Simulation summary

When a full inhibitor layer of butanethiol (bound by BuSH → C4H9S* + ½ H2) on clean Ru(10-10) surface (0.92 nm² slab cell, inhibitor loading 6.5 molecules/nm²) is calculated with r2SCAN+rVV10 (remark: its electronic state is in doubt), the work function is 2.73 eV.

We ran transition-state theory on optB88-vdW//r2SCAN+rVV10 on the reaction Mo(PhEt)(PhEt·H)* + H2 → MoH(PhEt)(PhEt·H)* + H* (with that H on an atom that held the fragment, and then MoC16H22 leaves to the gas) on a-SiO2/O-Mo(PhEt)(PhEt·H)* with 4.1 OH nm⁻², formed via O-H* + Mo(PhEt)2 → O-Mo(PhEt)(PhEt·H)* (1.45 nm² surface unit cell, gas-phase pressure of 10 Pa) (remark: not checked against measurements; one patch of a glass that a learned potential made; the precursor's own reaction is doubtful; the slab has a lower form) and found that its Arrhenius activation energy of desorption of the gaseous product (250 °C) is 1.55 eV and its log10 of the rate constant of desorption of the gaseous product in s⁻¹ (250 °C) is 4.9.

When the reaction N-H* + Ru(PhEt)(Et-chd) → N-Ru(Et-chd)(PhEt·H)* (Ru(PhEt)(Et-chd) = (1-ethyl-1,4-cyclohexadiene)(ethylbenzene)ruthenium) on a-Si3N4 with 4.3 F/nm² and 4.3 NH/nm² (1.16 nm² surface unit cell, gas-phase pressure of 10 Pa) is calculated with transition-state theory on r2SCAN+rVV10 (remark: this method missed its lab check on sticking probabilities; a higher saddle may lie on the way; a lower path may exist; crowded by its periodic images; its edge-sharing tetrahedra may be unusually reactive; one patch of a glass that a learned potential made; the slab has a lower form; with estimated vibrations), the log10 of the prefactor of the reaction from the adsorbed state in s⁻¹ (250 °C) is 13.4 and the log10 of the rate constant of the reaction from the adsorbed state in s⁻¹ (250 °C) is -8.4.

When the reaction C4H7O* + H2O → butanal + OH* at a full inhibitor layer of butanal (bound by butanal → C4H7O* + ½ H2; 5.6 per nm²) on bare TiN(100) surface (slab cell with a surface area of 1.78 nm²) is calculated with rev-vdW-DF2//r2SCAN+rVV10 (remark: r2SCAN+rVV10 missed its lab check on layers' densities and losses), the transition-state energy (relative to the separated reactants) is -0.31 eV and the reaction energy (from the separated reactants to the separated products, with the surface annealed) is -0.22 eV.

We ran optB88-vdW//r2SCAN+rVV10 on the reaction O-H* + Hf(MeCp)2Me(OMe) → O-Hf(MeCp)2(OMe)* + CH4 (Hf(MeCp)2Me(OMe) = methoxo(methyl)bis(methylcyclopentadienyl)hafnium) on amorphous Si2N2O substrate exposing 1.7 NH2, 3.4 OH and 3.4 NH sites per square nanometer (slab cell with a surface area of 1.18 nm²) (remark: r2SCAN+rVV10 missed its lab check on barriers; its edge-sharing tetrahedra may be unusually reactive; one patch of a glass that a learned potential made; the slab has a lower form) and found that its activation barrier (from the adsorbed state) is 0.99 eV and its transition-state energy (relative to the separated reactants) is -0.39 eV.

We ran transition-state theory on optB88-vdW//r2SCAN+rVV10 on the reaction Ru(EtCp)2 → Ru(EtCp)* + EtCp* (Ru(EtCp)2 = bis(ethylcyclopentadienyl)ruthenium) on unpassivated a-HfO2 slab without adsorbates (1.19 nm² surface unit cell, gas-phase pressure of 10 Pa) (remark: r2SCAN+rVV10 missed its lab check on sticking probabilities; a lower path may exist; crowded by its periodic images; one patch of a glass that a learned potential made; the product can fall back, so it assumes a further step that takes 1 s) and found that its log10 of the net rate per site in s⁻¹, ignoring competing reactions (150 °C) is -14.3, its log10 of the net rate per site in s⁻¹, ignoring competing reactions (250 °C) is -9.4, its log10 of the net rate per site in s⁻¹, ignoring competing reactions (350 °C) is -7.9 and its log10 of the net rate per site in s⁻¹, ignoring competing reactions (450 °C) is -8.4.

When the reaction Ru(tmm)(CO)3 → RuC7H6O3* (in which the surface's O-H bond parts; Ru(tmm)(CO)3 = tricarbonyl(trimethylenemethane)ruthenium) at a full inhibitor layer of butanethiol (bound by BuSH + OH* → C4H9S* + H2O; 5.8 per nm²), less one molecule per cell, on (0001)-oriented hexagonal La2O3 with a hydroxyl-terminated surface carrying 10.0 OH sites per nm² (1.20 nm² surface unit cell, gas-phase pressure of 10 Pa) is calculated with transition-state theory on optB88-vdW//r2SCAN+rVV10 (remark: not checked against measurements; a higher saddle may lie on the way; an unconfirmed saddle; the slab has a lower form; the surface has many forms, and lower ones may exist; with estimated vibrations), the Arrhenius activation energy of the reaction from the adsorbed state (250 °C) is 2.41 eV, the log10 of the rate constant of the reaction from the adsorbed state in s⁻¹ (250 °C) is -10.9 and the log10 of the forward rate per site in s⁻¹, ignoring the reverse reaction (250 °C) is -17.2.

We ran HSE06-D3(BJ)//r2SCAN+rVV10 on the reaction C2H5O* + H2 → EtOH + H* at a full inhibitor layer of ethanol (bound by EtOH + OH* → C2H5O* + H2O; 4.5 per nm²) on monoclinic ZrO2(-111), hydroxylated (4.5 bridging OH per nm²) (slab cell with a surface area of 1.33 nm²) (remark: r2SCAN+rVV10 missed its lab check on layers' densities and losses) and found that its activation barrier (from the adsorbed state) is 1.32 eV, its transition-state energy (relative to the separated reactants) is 1.18 eV, its reaction energy (from the separated reactants to the adsorbed products) is 0.77 eV, its reaction energy (from the separated reactants to the separated products) is 1.90 eV and its desorption energy of the gaseous product is 1.13 eV.

When MoF6 adsorbed on a full inhibitor layer of butanethiol (bound by BuSH → C4H9S* + ½ H2; 5.9 per nm²) on clean Mo(110) surface (1.54 nm² surface unit cell, gas-phase pressure of 10 Pa) is calculated with transition-state theory on optB88-vdW//r2SCAN+rVV10 (remark: not checked against measurements; each molecule is taken to wait as the bound ion; the adsorbed precursor is ionized, so this holds only at about one per cell; with estimated vibrations), the log10 of the equilibrium fractional coverage by the intact molecule, ignoring reactions (400 °C) is -1.6.

When (2,4-dimethylpentadienyl)(ethylcyclopentadienyl)ruthenium adsorbed on a full inhibitor layer of acetylacetone (enol) (bound by Hacac → C5H7O2* + ½ H2; 2.7 per nm²) on clean Cu(111) surface (1.48 nm² surface unit cell, gas-phase pressure of 10 Pa) is calculated with transition-state theory on rev-vdW-DF2//r2SCAN+rVV10 (remark: not checked against measurements; with estimated vibrations), the log10 of the equilibrium fractional coverage by the intact molecule, ignoring reactions (250 °C) is -10.4.

We ran ωB97M-V//r2SCAN+rVV10 on the reaction Ru(CO)3(chd·H)* + H2 → Ru(CO)2(chd·H)(H2)* + CO on amorphous TiO2 with 4.1 OH per nm², carrying the product of O-H* + Ru(chd)(CO)3 → O-Ru(CO)3(chd·H)* (slab cell with a surface area of 1.46 nm²) (remark: not checked against measurements; a lower path may exist; one patch of a glass that a learned potential made; the ligand could probably leave far faster unaided) and found that its activation barrier (from the adsorbed state) is 1.38 eV and its transition-state energy (relative to the separated reactants) is 1.24 eV.

When the reaction Ge-H* + MoF6 → Ge-MoF5* + HF on Si0.5Ge0.5(100)-(2×1):H (1 H per dimer atom) (slab cell with a surface area of 1.22 nm²) is calculated with HSE06-D3(BJ)//r2SCAN+rVV10 (remark: not checked against measurements; one random arrangement of the alloy), the reaction energy (from the separated reactants to the adsorbed products) is -0.29 eV, the reaction energy (from the separated reactants to the separated products) is -0.16 eV and the desorption energy of the gaseous product is 0.13 eV.

We ran r2SCAN+rVV10 on the reaction [C4H10Si]H* + Hf(NMe2)4 → [C4H10Si]Hf(NMe2)3* + HNMe2 (Hf(NMe2)4 = tetrakis(dimethylamido)hafnium) at a full inhibitor layer of butylsilane (bound by SiH3(nBu) → SiC4H11* + ½ H2; 4.7 per nm²) on clean W(110) surface (slab cell with a surface area of 1.48 nm²) (remark: not checked against measurements; from a constrained structure, not a true saddle) and found that its transition-state energy (relative to the separated reactants) is 4.33 eV and its activation barrier (from the adsorbed state) is 4.95 eV.

When the reaction O-[C3H9Si]* + MoCl5 → O-MoCl4* + [C3H9Si]Cl at a full inhibitor layer of (dimethylamino)trimethylsilane (bound by SiMe3(NMe2) + H* → SiC3H9* + C2H7N; 2.8 per nm²) on hydroxylated w-ZnO(0001) with 5.6 bridging OH nm⁻² (slab cell with a surface area of 1.44 nm²) is calculated with HSE06-D3(BJ)//r2SCAN+rVV10 (remark: not checked against measurements; a surface atom is drawn up, over an unknown barrier; its electronic state is in doubt; may be too low, as electrons probably enter the slab's coarsely sampled conduction band; other bonds change too; the polar slab has an unscreened field; the top may be a constrained point on the way into the layer), the transition-state energy (relative to the separated reactants) is 1.30 eV.

We ran r2SCAN+rVV10 on the reaction [C6H6N]* + Ru(EtCp)2 → EtCp* + [C6H6N]Ru(EtCp) (Ru(EtCp)2 = bis(ethylcyclopentadienyl)ruthenium) at a full inhibitor layer of aniline (bound by aniline → C6H6N* + ½ H2; 4.3 per nm²) on bare NiAl(110) surface (slab cell with a surface area of 0.92 nm²) (remark: not checked against measurements; a structure isn't fully relaxed; a surface atom is drawn up, over an unknown barrier; from a constrained structure, not a true saddle) and found that its transition-state energy (relative to the separated reactants) is 4.88 eV and its activation barrier (from the adsorbed state) is 5.64 eV.

We ran transition-state theory on r2SCAN+rVV10 on the reaction MoCl4* + H2 → MoHCl3* + HCl on disordered RuO2 layer on Ru(0001), with 3.8 OH per nm² (a model of ruthenium's native oxide), carrying the product of MoCl5 → MoCl4* + Cl* (1.57 nm² surface unit cell, gas-phase pressure of 10 Pa) (remark: not checked against measurements; a lower path may exist; a structure isn't fully relaxed; its electronic state is in doubt; one patch of a glass that a learned potential made; the precursor's own reaction is doubtful) and found that its Arrhenius activation energy of the reaction from the adsorbed state (250 °C) is 1.09 eV, its log10 of the prefactor of the reaction from the adsorbed state in s⁻¹ (250 °C) is 10.6, its log10 of the rate constant of the reaction from the adsorbed state in s⁻¹ (250 °C) is 0.1, its log10 of the reverse rate constant in s⁻¹ (250 °C) is 10.2 and its log10 of the reaction probability per collision (250 °C) is -14.1.